{"compound": "diamond cubic Si", "space_group": "Fd-3m", "system": "interstitial Zn, charge +1, 1 unpaired electron", "method": "GGA-PBEsol", "Zn–Si distance to the 4 nearest Si neighbors [Å]": 2.46, "longitudinal force constant ΦL(Zn–Si) for the 4 Si atoms nearest to Zn [eV/Å²]": 3.9, "d(Zn–Si) for the 5th–10th nearest Si atoms [Å]": 2.75, "k_stretch(Zn–Si) for the 5th–10th nearest Si [eV/Å²]": 1.4}